First-principles data

AlMn2O2F3 [#8]
functional: r2SCAN+U
formation energy: -2.9 eV per atom

Ca2(CN2)Cl2 [C2/m]
functional: r²SCAN
formation energy: -1.8 eV per atom

TcMoO5 [#189]
functional: r2SCAN+U
formation energy: -1.6 eV per atom

SrInO4N [#14]
functional: r²SCAN
formation energy: -1.7 eV per atom